Calculated properties

When the (110) surface of FePtGa2 (P4/mmm) (8.4 Å film) is calculated with PBEsol (remark: doubtful), the mean distance to the nearest neighbour is 2.498 Å, the distance between the film's outermost nuclei is 6.626 Å and the shortest distance between two atoms is 2.408 Å.

We ran PBE on Cd2SnS3 (P21/m) (remark: doubtful) and found that its mean distance to the nearest neighbour is 2.754 Å.

When a (10-10)-oriented film of AuSn (about 12 Å thick, with Ag for the outermost Sn) is calculated with PBE, the mean distance to the nearest neighbour is 2.802 Å, the height between the outermost atoms is 9.026 Å and the distance from a replaced site to the nearest atom of the rest of the film is 2.755 Å.

When a (001)-oriented film of ZrC (zirconium monocarbide) (about 9 Å thick, with Hf for the outermost Zr) is calculated with PBE, the mean distance to the nearest neighbour is 2.291 Å, the height between the outermost atoms is 7.040 Å and the distance from a replaced site to the nearest atom of the rest of the film is 2.236 Å.

We ran PBEsol on the YVRu2(110) surface (P4/mmm) (4.4 Å film) and found that its mean distance to the nearest neighbour is 2.474 Å, its distance between the film's outermost nuclei is 2.719 Å and its shortest distance between two atoms is 2.315 Å.

When the Al3As2Sb(11-20) surface (P3m1) (6.3 Å film) is calculated with PBE, the mean distance to the nearest neighbour is 2.505 Å, the distance between the film's outermost nuclei is 5.009 Å and the shortest distance between two atoms is 2.449 Å.

When the (0001) surface of hcp Pb (P63/mmc) (17.5 Å film) is calculated with PBEsol, the mean distance to the nearest neighbour is 3.411 Å, the distance between the film's outermost nuclei is 14.34 Å and the shortest distance between two atoms is 3.400 Å.

We ran PBE on the Nb3Mo4(110) surface (C2/m) (9.2 Å film) and found that its mean distance to the nearest neighbour is 2.625 Å, its distance between the film's outermost nuclei is 8.292 Å and its shortest distance between two atoms is 2.501 Å.

We ran LDA on the rock-salt barium sulphide(110) surface (Fm-3m) (17.8 Å film) and found that its mean distance to the nearest neighbour is 3.068 Å, its distance between the film's outermost nuclei is 15.38 Å and its shortest distance between two atoms is 3.012 Å.

We ran PBEsol on the (11-20) surface of InGaP2 (P3m1) (8.0 Å film) and found that its mean distance to the nearest neighbour is 2.377 Å, its distance between the film's outermost nuclei is 6.669 Å and its shortest distance between two atoms is 2.302 Å.

We ran PBEsol on the CoNiSi4(100) surface (Pmmn) (5.7 Å film) and found that its mean distance to the nearest neighbour is 2.292 Å, its distance between the film's outermost nuclei is 3.859 Å and its shortest distance between two atoms is 2.274 Å.

When the YCu2Er(110) surface (Fm-3m) (4.8 Å film) is calculated with PBEsol, the mean distance to the nearest neighbour is 2.725 Å, the distance between the film's outermost nuclei is 3.007 Å and the shortest distance between two atoms is 2.711 Å.